{"formula": "reaction Rh(acac)(CO)2(g) + 27/2 H2O2(g) → Rh(s) + 7 CO2(g) + 17 H2O(g)", "case": "acac: acetylacetonate", "xc": "rev-vdW-DF2", "remark": "this method missed its lab check, putting depositions too far uphill", "ZPE-uncorrected reaction energy (electronic energies only) [eV]": -42.29, "reaction Gibbs energy at 200 °C with all gaseous species at partial pressures of 1 bar [eV]": -48.54, "reaction Gibbs energy at 300 °C with all gaseous species at partial pressures of 1 bar [eV]": -49.77, "reaction Gibbs energy at 400 °C with all gaseous species at partial pressures of 1 bar [eV]": -50.97}
{"formula": "reaction Ru(PhEt)(chd)(g) + 22 O3(g) → Ru(s) + C6H6(g) + 8 CO2(g) + 22 O2(g) + 6 H2O(g)", "case": "PhEt: ethylbenzene, chd: 1,3-cyclohexadiene", "xc": "optB88-vdW//rev-vdW-DF2", "remark": "this method missed its lab check, putting depositions too far uphill", "ZPE-uncorrected reaction energy (electronic energies only) [eV]": -76.03, "reaction Gibbs energy at 200 °C with all gaseous species at partial pressures of 1 bar [eV]": -85.49, "reaction Gibbs energy at 300 °C with all gaseous species at partial pressures of 1 bar [eV]": -87.53, "reaction Gibbs energy at 400 °C with all gaseous species at partial pressures of 1 bar [eV]": -89.52}
{"formula": "the reaction IrCp(CO)2(g) + 5/2 N2H4(g) → Ir(s) + 5 HCN(g) + 2 CO(g) + 5 H2(g)", "xc": "rev-vdW-DF2", "remark": "this method missed its lab check, putting depositions too far uphill", "ZPE-uncorrected reaction energy (electronic energies only) [eV]": 6.48, "reaction Gibbs energy at 200 °C with all gaseous species at partial pressures of 1 bar [eV]": -0.77, "reaction Gibbs energy at 300 °C with all gaseous species at partial pressures of 1 bar [eV]": -1.97, "reaction Gibbs energy at 400 °C with all gaseous species at partial pressures of 1 bar [eV]": -3.17}
{"formula": "reaction MoO2F2(g) + CH3OH(g) → Mo(s) + CO2(g) + H2O(g) + 2 HF(g)", "xc": "rev-vdW-DF2", "remark": "this method missed its lab check, putting depositions too far uphill", "ZPE-uncorrected reaction energy (electronic energies only) [eV]": 1.24, "reaction Gibbs energy at 200 °C with all gaseous species at partial pressures of 1 bar [eV]": 0.02, "reaction Gibbs energy at 300 °C with all gaseous species at partial pressures of 1 bar [eV]": -0.22, "reaction Gibbs energy at 400 °C with all gaseous species at partial pressures of 1 bar [eV]": -0.46}
{"formula": "the reaction Co(Me-amd)2(g) + 3/2 Al(CH3)2Cl(g) → CoAl(s) + 1/2 AlCl3(g) + 2 CH3CN(g) + 5/2 C2H2(g) + 2 HCN(g) + 7 H2(g)", "case": "Me-amd: N,N'-dimethylacetamidinate", "xc": "RPBE//rev-vdW-DF2", "remark": "this method missed its lab check, putting depositions too far uphill", "ZPE-uncorrected reaction energy (electronic energies only) [eV]": 9.53, "reaction Gibbs energy at 200 °C with all gaseous species at partial pressures of 1 bar [eV]": 0.74, "reaction Gibbs energy at 300 °C with all gaseous species at partial pressures of 1 bar [eV]": -0.71, "reaction Gibbs energy at 400 °C with all gaseous species at partial pressures of 1 bar [eV]": -2.19}
{"formula": "reaction W((CH3)3CN)2(N(CH3)2)2(g) + 5 SiH2I2(g) → WSi2(s) + 2 CH3C(CH2)CH3(g) + 2 CH3NCH2(g) + 3 SiI2(g) + 2 H2(g) + 2 NH3(g) + 4 HI(g)", "xc": "optB88-vdW//rev-vdW-DF2", "remark": "this method missed its lab check, putting depositions too far uphill", "ZPE-uncorrected reaction energy (electronic energies only) [eV]": 8.48, "reaction Gibbs energy at 200 °C with all gaseous species at partial pressures of 1 bar [eV]": 1.80, "reaction Gibbs energy at 300 °C with all gaseous species at partial pressures of 1 bar [eV]": 0.52, "reaction Gibbs energy at 400 °C with all gaseous species at partial pressures of 1 bar [eV]": -0.76}
{"formula": "reaction 10/3 IrAl(s) + Ir(Me-amd)(CO)2(g) → 2/3 Al2O3(s) + 2 AlN(s) + 13/3 Ir(s) + 15/4 C(s) + 9/4 CH4(g)", "case": "Me-amd: N,N'-dimethylacetamidinate", "xc": "optB88-vdW//rev-vdW-DF2", "remark": "this method missed its lab check, putting depositions too far uphill", "ZPE-uncorrected reaction energy (electronic energies only) [eV]": -10.24, "reaction Gibbs energy at 200 °C with all gaseous species at partial pressures of 1 bar [eV]": -10.21, "reaction Gibbs energy at 300 °C with all gaseous species at partial pressures of 1 bar [eV]": -10.17, "reaction Gibbs energy at 400 °C with all gaseous species at partial pressures of 1 bar [eV]": -10.13}
{"formula": "reaction Ti(N(CH3)2)4(g) + 3 Al(CH3)3(g) + 5/2 H2(g) → Al3Ti(s) + 4 CH3NCH2(g) + 9 CH4(g)", "xc": "r2SCAN+rVV10//rev-vdW-DF2", "remark": "this method missed its lab check, putting depositions too far uphill", "ZPE-uncorrected reaction energy (electronic energies only) [eV]": -1.02, "reaction Gibbs energy at 200 °C with all gaseous species at partial pressures of 1 bar [eV]": -4.26, "reaction Gibbs energy at 300 °C with all gaseous species at partial pressures of 1 bar [eV]": -4.95, "reaction Gibbs energy at 400 °C with all gaseous species at partial pressures of 1 bar [eV]": -5.62}